Bi substituting for Pb in Pb2Sn2S3Se [R-3m] (1 in 8) was studied in DFT-r2SCAN, where its lattice constant a equals 4.210 Å, its lattice constant c equals 41.34 Å, its mean distance from the doped site to its 6 nearest neighbours equals 2.895 Å and its change in volume per atom equals 0.524 %.